* LiCaAs, (001) film, about 8 Å thick, with Sr for the outermost Ca: DFT-PBEsol IP 2.2 eV
* NaSbS₂, (001)-cut slab, about 11 Å thick, with Ag for the outermost Na: optB88-vdW IP 5.3 eV
* Cd₅Se₃Te₂ [I-4m2], (100) facet, 6.6 Å film: DFT (LDA) IP 5.5 eV
* Mg₂CdHgTe₄ [P3m1], (11-20) facet, 11.4 Å film: SOGGA IP 5.3 eV
* TlSe-type TlInTe₂, (101) facet, 5.4 Å film: DFT-HSE06 IP 5.3 eV
* GeSi₅ [P2₁/m], (001) facet, 9.5 Å film, hydrogen-capped: HISS IP 5.3 eV
* SrBiF₅ [C2/c], (110) facet, 8.4 Å film: DFT-r2SCAN IP 7.3 eV
* SbGaS2Te [Cc], (010) surface, 18.6 Å film: N12 IP 5.1 eV
* Ca₂Ti₂SnO₈ [C2/m], (110) facet, 10.5 Å film: DFT-PBEsol IP 6.2 eV
* MoTe₂ [P-6m2], two-dimensional (2D) nanosheet, 3 layers: DFT-HSE06 (remark: doubtful) IP 5.2 eV; vs measured: MoTe2 (P63/mmc): ionisation energy = 4.9 eV ((0001) face, photoemission)
* Pb2O3 [R-3], (11-20) surface, 11.5 Å film: DFT (LDA) IP 6.3 eV
* CaBiO₂I [I4mm], (100) facet, 6.0 Å film: DFT-PBEsol IP 4.1 eV
* P₄N₆O [Pnnm], (010) facet, 10.3 Å film: r2SCAN+D3(BJ)-ATM IP 6.8 eV
* K₂Li₂ThS₄ [C2/m], (010) facet, 4.1 Å film: DFT-r2SCAN IP 4.9 eV
* CdHg₂Zn₂Se₅ [Imm2], (100) facet, 8.3 Å film: HISS IP 6.2 eV
* Cs2TlSb [P21/m], (010) surface, 7.1 Å film: DFT-r2SCAN IP 2.3 eV
* RbSnInCl₆ [P312], (11-20) facet, 3.5 Å film: optB88-vdW IP 6.8 eV
* SrPb₂O₂Cl₂ [C2/m], two-dimensional (2D) nanosheet, 3 layers: r2SCAN+rVV10 IP 6.2 eV
* BaTiF₆, (11-20)-cut slab, about 7 Å thick: DFT-PBEsol IP 9.2 eV
* WMoS3Se [C2/m], sheet, 3 layers: DFT (LDA) (remark: doubtful) IP 5.3 eV
* PH₄I [P4/nmm], two-dimensional (2D) nanosheet, 1 layer: vdW-DF-C09 IP 6.4 eV
* HgZn₂Te₃ [I-4m2], (100) facet, 4.4 Å film: DFT-PBEsol IP 5.1 eV
* In4NP2As [Cm], (010) surface, 6.0 Å film: DFT-HSE06 IP 5.5 eV
* Cs₂K₂CdP₂ [R-3m], (11-20) facet, 14.4 Å film: DFT-HSE06 IP 2.9 eV